Computed values

| compound | space group | system | theory | work function Φ [eV] |
|---|---|---|---|---|
| Ru3Pt2Ni | P3m1 | (11-20) slab, 8.1-Å-thick slab | HISS | 4.85 |